| compound | space group | case | functional | remark | solution energy (against bulk Cd and bulk P) [eV] |
|---|---|---|---|---|---|
| MoP | P-6m2 | Cd on P's site | r2SCAN meta-GGA | not checked against measurements | 4.03 |